Simulation summary

1. hydroxylated alpha-phase Al2O3 (0001) with 15.3 × 10¹⁴ bridging OH groups per cm², Cl atom (in Cl3Ta; bonded to Ta; accepting an H bond from O; one of 2 alike) of the adsorbed product of the step O-H* + O-TaCl4* → (O)2TaCl3* + HCl (earlier: TaCl5 binds at O-H and loses Cl as HCl), adsorption density 0.73 nm⁻²: r2SCAN+rVV10 (remark: the product may have lower forms) interatomic distance between bonded Cl and Ta atoms 2.41 Å, length of the hydrogen bond accepted from oxygen, measured between H and the acceptor 2.32 Å, height h above the top non-H atom of the adsorbate-free slab 2.7 Å